Computed values

At the r²SCAN+rVV10 level, TaW3S4Se4 (P3m1) shows a DOS within ~0.4 eV of E_F of 0.186 states/eV per atom. According to PBEsol, the neutral C self-interstitial (C_i) in Si5C (Imm2, No. 44) (30-atom host supercell) has a DOS within ~0.4 eV of E_F of 0.132 states/eV per atom.